Calculated properties

Formula & Space group & Method & Result \\
\hline
La$_{5}$CoSn & P4/mmm, No. 123 & r²SCAN & nearest-neighbour La–Co distance 3.01 Å; distance between nearest lanthanum atoms 3.28 Å; nearest-neighbour La–Sn distance 3.56 Å \\
Sr$_{3}$Au$_{4}$In$_{7}$ & C2/m, No. 12 & r²SCAN & nearest-neighbour Au–In distance 2.80 Å; nearest-neighbour Sr–Au distance 3.34 Å \\
YPdIn3 & Pnma & r²SCAN & nearest-neighbour Pd–In distance 2.67 Å; nearest-neighbour Y–In distance 3.23 Å \\
Sc$_{3}$Zn$_{4}$In$_{2}$ & C2/m, No. 12 & r²SCAN & distance between nearest zinc atoms 2.48 Å; nearest-neighbour Zn–In distance 2.66 Å; nearest-neighbour Sc–Zn distance 2.83 Å \\
KMnSb & P4/nmm, No. 129 & r2SCAN+rVV10 & nearest-neighbour Mn–Sb distance 2.79 Å; nearest-neighbour K–Sb distance 3.51 Å \\
Zr$_{2}$Ti$_{4}$In$_{3}$N$_{3}$ & C2/c, No. 15 & r²SCAN & nearest-neighbour Ti–N distance 2.10 Å; nearest-neighbour Zr–N distance 2.25 Å; distance between nearest indium atoms 3.00 Å \\
Tm$_{6}$Co$_{30}$P$_{19}$ & P-6, No. 174 & r²SCAN & nearest-neighbour Co–P distance 2.10 Å; nearest-neighbour Tm–P distance 2.76 Å \\
C11H18Cl3N2NbO2 & P-1 & r2SCAN+rVV10 & nearest-neighbour H–C distance 1.08 Å; distance between nearest nitrogen atoms 1.31 Å; nearest-neighbour N–C distance 1.40 Å; nearest-neighbour C–O distance 1.44 Å; nearest-neighbour N–Nb distance 1.78 Å; nearest-neighbour Nb–Cl distance 2.39 Å \\
KTcBrCl$_{6}$ & C2, No. 5 & r2SCAN+rVV10 & nearest-neighbour Tc–Cl distance 2.30 Å; nearest-neighbour Br–Cl distance 2.39 Å; nearest-neighbour K–Cl distance 2.99 Å \\
FeTiF$_{6}$ & Immm, No. 71 & r2SCAN+U & nearest-neighbour Ti–F distance 1.87 Å; nearest-neighbour Fe–F distance 2.04 Å \\
HfTi$_{2}$Co$_{4}$As$_{4}$ & Pm, No. 6 & r²SCAN & nearest-neighbour Co–As distance 2.30 Å; nearest-neighbour Ti–As distance 2.54 Å; nearest-neighbour Ti–Co distance 2.65 Å; nearest-neighbour Hf–Co distance 2.70 Å \\
Mn$_{2}$IrGe & P4/mmm, No. 123 & r²SCAN & nearest-neighbour Ir–Ge distance 2.71 Å; distance between nearest manganese atoms 2.71 Å \\
Li$_{2}$Cu$_{2}$PoO$_{6}$ & C2/m, No. 12 & r²SCAN & nearest-neighbour Cu–O distance 1.94 Å; nearest-neighbour Li–O distance 2.00 Å; nearest-neighbour Po–O distance 2.05 Å \\
BaMoCoP$_{2}$ & I-4m2, No. 119 & r²SCAN & nearest-neighbour Co–P distance 2.34 Å; nearest-neighbour Mo–P distance 2.34 Å; nearest-neighbour Ba–P distance 3.39 Å \\
MnV$_{5}$Cl$_{12}$ & C2/m, No. 12 & r2SCAN+U+rVV10 & nearest-neighbour V–Cl distance 2.49 Å; nearest-neighbour Mn–Cl distance 2.53 Å \\
CrVWO$_{6}$ & P-31c, No. 163 & r2SCAN+U & nearest-neighbour W–O distance 1.92 Å; nearest-neighbour Cr–O distance 1.98 Å; nearest-neighbour V–O distance 2.04 Å \\